Computed values

We ran mBJ on Mg₂GeSi₂O₈ (C2/m, monoclinic) and found that its calculated widest band gap in the vicinity of the Fermi level is 5.377 eV and its calculated gap between the highest occupied and lowest unoccupied levels is 5.377 eV.